DFT results

formula	case	functional	remark	segregation energy from its most stable site in bulk Ru (negative if bound) (most stable site) [eV]
H-decorated (10-13)[1-210] symmetric tilt grain boundary in hcp Ru	1.5 solute atoms/nm²	GGA-PBEsol	the same calculation in r2SCAN missed its lab check	-0.26